Computed values

We ran DFT-r2SCAN on MgSn5Te6 (C2/m, #12) and found that its reciprocal of the direction-averaged inverse hole effective mass is 0.101 mₑ.
When Ra2AsI (R-3m, #166) is calculated with HLE17 (remark: doubtful), the reciprocal of the direction-averaged inverse hole effective mass is 1.950 mₑ.
We ran DFT-r2SCAN on RbIrS2 (R-3m, #166) and found that its reciprocal of the direction-averaged inverse hole effective mass is 0.859 mₑ.
When RbSnH2 (C2, #5) is calculated with DFT-r2SCAN (remark: doubtful), the reciprocal of the direction-averaged inverse hole effective mass is 1.338 mₑ.